Relaxed structures from a DFT study of a vacancy of O in Al2O3 (C2/m)

They can include metastable forms and reference structures, such as a clean host or a free molecule. Learned potentials proposed many of the starting structures, and made any amorphous part.

A periodic cell (Al76O113), relaxed in HSE06:
189
Lattice="1.3533 11.64 -5.4554 -10.4556 5.82 -5.4297 3.1978 7.275 10.8979" pbc="T T T"
Al -8.427 14.55 -9.273
Al -8.429 17.462 -9.275
O -8.041 11.642 -7.567
O -8.034 14.55 -7.565
O -8.033 17.461 -7.567
Al -5.216 13.043 -7.053
Al -5.214 15.983 -7.056
O -4.287 11.579 -6.761
O -4.287 14.518 -6.767
Al -8.335 10.185 -6.433
Al -8.342 13.092 -6.43
Al -2.446 14.54 -6.444
Al -8.341 16.004 -6.431
O -6.509 10.184 -5.8
O -0.612 11.625 -5.824
O -6.51 13.087 -5.806
O -6.508 16.001 -5.807
O -6.51 18.916 -5.806
O -8.502 8.729 -5.068
O -2.594 10.161 -5.087
O -8.5 11.639 -5.067
O -2.596 13.084 -5.08
O -8.497 14.549 -5.068
O -2.596 16.001 -5.08
Al -6.657 5.824 -4.451
Al -6.669 8.728 -4.456
Al -6.66 11.632 -4.452
Al -0.761 13.095 -4.458
Al -0.743 10.19 -4.449
Al -6.663 14.545 -4.446
Al -6.664 17.459 -4.445
Al -6.664 20.37 -4.446
O -4.81 8.729 -4.167
O 1.092 10.186 -4.131
O -4.816 11.641 -4.118
O 1.081 13.092 -4.133
O -4.821 14.551 -4.119
O -4.822 17.463 -4.119
Al -3.888 7.274 -3.835
Al -3.888 10.185 -3.834
Al -3.887 13.097 -3.829
Al -3.888 16.007 -3.831
O -6.966 4.362 -3.308
O -6.963 7.276 -3.306
O -1.058 8.73 -3.323
O -6.965 10.179 -3.306
O -1.07 11.637 -3.321
O -6.971 13.091 -3.309
O -1.07 14.549 -3.322
O -6.974 16.005 -3.308
O -6.978 18.918 -3.306
O -6.972 21.825 -3.304
O -3.488 4.356 -2.122
O -3.489 7.275 -2.128
O -3.488 10.18 -2.128
O -3.485 13.094 -2.123
O -3.487 16.005 -2.125
O -3.481 18.915 -2.126
Al -0.665 5.819 -1.612
Al -6.568 7.265 -1.599
Al -0.664 8.732 -1.612
Al -6.569 10.18 -1.6
Al -0.667 11.643 -1.611
Al -6.571 13.092 -1.602
Al -0.668 14.555 -1.614
Al -6.571 16.004 -1.601
Al -0.667 17.47 -1.614
Al -6.569 18.914 -1.599
Al -6.542 21.824 -1.605
O 0.269 4.365 -1.325
O -5.637 5.806 -1.309
O 0.268 7.276 -1.325
O -5.634 8.724 -1.313
O 0.27 10.188 -1.326
O -5.636 11.637 -1.309
O 0.268 13.098 -1.327
O -5.638 14.548 -1.312
O 0.267 16.011 -1.326
O -5.636 17.46 -1.312
O -5.626 20.364 -1.311
Al -3.795 5.815 -0.989
Al -3.792 8.728 -0.986
Al -3.793 11.64 -0.987
Al 2.112 13.096 -1.003
Al -3.793 14.55 -0.987
Al -3.791 17.46 -0.988
Al -3.782 20.369 -0.987
O -1.962 2.903 -0.366
O -1.962 5.818 -0.368
O -1.96 8.73 -0.367
O -7.864 10.185 -0.352
O -1.96 11.639 -0.366
O -7.866 13.097 -0.353
O -1.961 14.551 -0.368
O -1.959 17.461 -0.368
O -3.947 7.275 0.374
O -3.946 10.187 0.375
O 1.96 11.64 0.361
O -3.947 13.097 0.376
O 1.957 14.552 0.363
O -3.95 16.006 0.374
O -3.943 18.913 0.375
O -3.941 21.824 0.376
Al -2.115 4.365 0.998
Al -2.113 7.278 0.999
Al -2.111 10.192 1.002
Al -8.018 11.641 1.01
Al -2.113 13.104 1.007
Al -2.119 16.006 1.002
Al -2.11 18.908 1.007
O -0.274 4.365 1.322
O -0.27 7.276 1.321
O -6.174 8.732 1.335
O -0.268 10.186 1.319
O -6.177 11.641 1.335
O -0.266 13.094 1.317
O -6.179 14.551 1.334
O -0.273 16.004 1.318
O -6.177 17.463 1.331
O -0.264 18.914 1.319
O -6.166 20.37 1.334
Al 0.662 2.909 1.608
Al 0.664 5.819 1.608
Al -5.238 7.277 1.624
Al 0.665 8.73 1.608
Al -5.238 10.187 1.623
Al 0.667 11.64 1.608
Al -5.24 13.097 1.623
Al 0.658 14.552 1.603
Al -5.243 16.006 1.622
Al 0.659 17.456 1.604
Al -5.232 18.913 1.624
O -2.422 5.822 2.133
O -2.418 8.736 2.135
O -2.416 11.649 2.136
O -2.405 14.554 2.136
O -2.405 17.457 2.136
O -2.416 20.363 2.136
O 1.064 2.911 3.316
O 1.064 5.823 3.317
O 1.062 8.738 3.317
O -4.839 10.186 3.331
O 1.06 11.655 3.318
O -4.841 13.094 3.329
O 1.03 14.579 3.322
O -4.844 16.006 3.328
O 1.03 17.431 3.323
O 1.06 20.354 3.32
Al -2.016 8.753 3.843
Al -2.016 11.692 3.844
Al -1.966 14.693 3.856
Al -1.967 17.317 3.856
O -1.086 7.288 4.128
O -1.088 10.217 4.129
O -6.981 11.644 4.146
O -1.088 13.157 4.136
O -6.988 14.55 4.145
Al 0.757 4.367 4.451
Al 0.756 7.281 4.452
Al 0.753 10.195 4.452
Al -5.137 11.644 4.468
Al 0.743 13.103 4.455
Al -5.135 14.55 4.464
Al 0.831 16.005 4.478
Al 0.742 18.907 4.457
O -3.308 8.734 5.091
O 2.588 10.192 5.076
O -3.308 11.647 5.092
O 2.586 13.11 5.073
O -3.31 14.55 5.097
O 2.618 16.005 5.076
O 0.604 5.82 5.819
O 0.604 8.735 5.816
O 0.603 11.651 5.817
O -5.297 13.095 5.831
O 0.605 14.574 5.81
Al 2.435 8.731 6.441
Al 2.437 11.64 6.44
Al 2.455 14.546 6.448
Al -3.461 10.182 6.456
O -1.619 10.182 6.778
O -1.616 13.092 6.78
Al -0.686 8.728 7.066
Al -0.688 11.637 7.068
O 2.123 7.273 7.58
O 2.126 10.186 7.578
O 2.128 13.098 7.576
Al 2.535 7.276 9.286
Al 2.534 10.185 9.286
